First-principles data

formula, symmetry, case, theory, remark, result
amorphous ZrO2, -, "one triplet O2 molecule, at one cell's bottleneck, centred 1.53 Å from the nearest atom of the undisturbed glass, closest contact O to Zr 2.12 Å", PBE0-D3(BJ) on r²SCAN+rVV10 geometries, "not checked against measurements; a learned potential made the glass; bonds of the glass change; the search can miss sites where the gas takes an electron or reacts; for the intact gas, which may also react with the glass; the gas reacts beyond the saddle; a lower path may be missing; the gas is partly an ion, which semilocal DFT favours; some of the gas's spin passes to the glass", "barrier to diffusion (highest point of the easiest path through the glass, relative to the lowest site) 3.12 eV"
H loss from SiH2I2* to give SiHI2* and H* on the Si-terminated (111) facet of CoSi2 already carrying 9.0 Cl adatoms per nm², -, 1.12 nm² cell, rev-vdW-DF2, not checked against measurements; the surface itself rearranges; may include a further rebuilding of the surface, reaction energy (each species adsorbed separately) 1.11 eV
one H2 molecule on free-standing pristine monolayer 1H-MoS2, -, -, HSE06-D3(BJ) on r²SCAN+rVV10 geometries, "r2SCAN+rVV10 missed its lab check on the few such cases measured; the gas bonds to the opening on its way, and may stay there; the molecule splits and forms again on the way; partly strain, at r2SCAN+rVV10's lattice constant", energy relative to the free gas (at the transition state for passing through) 4.06 eV
near-interface O vacancy in GeO2/Ge(001), -, "0.6 Å into the amorphous GeO2 from interface 1, total charge 0, reaction: among the atoms of Ge-Ge + NH3, a step that breaks N-H and forms Ge-H", RPBE + transition-state theory with a kT/h prefactor, one path at one site in one model; a more direct path may be much lower; an end point may not be fully relaxed; the path dips below its start; not checked against measurements, log10 of the zero-point-corrected forward rate per second (at 125 °C) 9.9; log10 of the zero-point-corrected forward rate per second (at 400 °C) 11.4
Co occupying an Al site at the coincidence-site-lattice Σ9 (221)[1-10] symmetric tilt boundary in CsCl-type NiAl, -, "most stable site, one solute atom per 0.74 nm²", r2SCAN meta-GGA, -, shortest Co-Ni distance from the solute 2.32 Å; shortest Co-Al distance from the solute 2.48 Å; Bader charge of the Co solute -0.18 e; Hirshfeld magnetic moment of the Co solute 1.87 μB; Voronoi volume of the Co solute 12.4 Å³
bare WZ ZnO (10-10) surface, -, "etch step CH2F2(g) → CH2F (on 1 O and 1 Zn) + F (on 1 Zn), with the surface's Zn-O formed, and Zn-O parted (CH2F2 breaking its C-F bond), 1.34 nm² cell", r²SCAN+rVV10, -, calculated gap of the thin slab with its surface states (before the step) 1.23 eV; calculated gap of the thin slab with its surface states (at the transition state) 1.25 eV; calculated gap of the thin slab with its surface states (with the products adsorbed) 1.27 eV
amorphous indium silicon oxide (In:Si = 5:1 in atomic ratio) with interstitial hydrogen, -, 155-atom sample no. 6, HSE06 + transition-state theory with r²SCAN prefactors, "a learned potential made the glass; the activation energy is too high, to judge by measurements on In-Ga-Zn oxides", "log10 of the defect's diffusivity in cm²/s (charge +1, at 100 °C) -22.5; log10 of the defect's diffusivity in cm²/s (charge +1, at 200 °C) -18.1; log10 of the defect's diffusivity in cm²/s (charge +1, at 300 °C) -15.2; log10 of the defect's diffusivity in cm²/s (charge +1, at 400 °C) -13.1"
amorphous InGaZnO_x (In/Ga/Zn molar ratio 1/4/1), -, "O atom (bonded to 2 Ga and 1 Zn; 2.56 Å from the defect) at interstitial H (charge -1; as H on metal; nearest metals Ga at 1.7 Å, Zn at 1.8 Å, Ga at 2.8 Å, Ga at 3.0 Å and Ga at 3.1 Å)", HSE06 on r²SCAN geometries, "such values missed their lab check; a learned potential made the glass; usually not the lowest form at this charge; the sign means little, as η is near 1", quadrupole coupling C_Q of ¹⁷O 5.30 MHz
α-Ga2O3 (R-3c) with Hf on 6.25% of the Ga sites (2.6×10²¹ cm⁻³), -, "periodic array of neutral dopants, at the undoped r2SCAN lattice, no spin-orbit coupling", TASK on r²SCAN geometries, the same calculation in HSE06 missed its lab check, calculated change in the band gap (undoped host with as many electrons in jellium) -0.072 eV; optical effective mass (undoped host with as many electrons in jellium) 0.537 m_e; unscreened plasma energy (undoped host with as many electrons in jellium) 2.58 eV
diamond-cubic Ge, "Fd-3m, No. 227", "N-vacancy complex (NGe–VGe), at the measured lattice, charge 0, spin 1/2, about Cs symmetry, nucleus: Ge with 3 Ge at 2.47 to 2.55 Å, 3.53 Å from the atom with the most spin, mean of 2 alike", HSE06 hybrid DFT, probably depends on the cell's size; sensitive to the k-mesh; the isotropic part lacks core polarization, isotropic ⁷³Ge hyperfine coupling a -33.7 MHz; axial ⁷³Ge hyperfine coupling b (A∥ = a + 2b) -1.76 MHz
near-interface O vacancy with incorporated S in the HfO2/Si(001) stack, -, "0.3 Å into the amorphous HfO2 from interface 1, the upper (001) face of Si against HfO2", HSE06 hybrid DFT, one site in one model; this method missed its lab check, isotropic Si-29 hyperfine coupling of the atom with the most spin (charge state +1) -304.3 MHz
4H-SiC(0001):H (1 H per top Si), -, "etch step (*C)3Si• + Cl2(g) → (*C)3SiCl + Cl(g) (the dangling bond taking Cl from Cl2), 0.98 nm² cell", r²SCAN+rVV10, on the hexagonally stacked one of this polytype's two terraces, "change in the cell's outward dipole (after the step, with any gaseous product gone, from the surface before the step) -0.08 e Å"
clean m-HfO2(-111), -, "surface Hf atom (bonded to 6 O, and to O of the adsorbate; 1.1 Å below the adsorbate-free surface's top heavy atom) beside reacted SOCl2 (split into ClOS (on Hf and O) and Cl (on Hf)), coverage 0.76 per nm²", r²SCAN on r²SCAN+rVV10 geometries, other products may be lower, "Bader charge of Hf (ground state) 2.66 e; Bader charge of Hf (with the core hole, counting its charge) 2.80 e"
TiB2, P6/mmm, "AlB2-type structure, in shear on (0001) along [2-1-10], other stresses relaxed", r2SCAN meta-GGA, -, strain normal to the plane (at 21% shear strain) 5.0 %; strain normal to the plane (at 24.5% shear strain) 6.6 %; strain normal to the plane (at 28% shear strain) 8.3 %; strain normal to the plane (at 31.5% shear strain) 10.2 %; strain normal to the plane (at 35% shear strain) 12.0 %; strain normal to the plane (at 38.5% shear strain) 13.7 %
the aqueous cleavage of the B-O bond of BF2-OSi(OH)3 (a cluster model of borosilicate glass) by two HF, -, "3 further explicit waters, etchant at 1 mol/L, its parts already together, associative path", r²SCAN-D4/SMD//B3LYP-D4, "this method missed its lab check; no saddle was found, so a constrained structure stands in for it", "Gibbs energy of the third transition state relative to the separated reactants (B-O breaks, 25 °C) 38.5 kJ/mol"
amorphous In-Ga-O with In:Ga = 1:2, -, "O atom (bonded to 1 In and 2 Ga at 1.81 to 2.08 Å), defect-free, quenched sample 8", r²SCAN with semicore states, such values missed their lab check; a learned potential made the glass, quadrupole coupling C_Q of ¹⁷O 4.71 MHz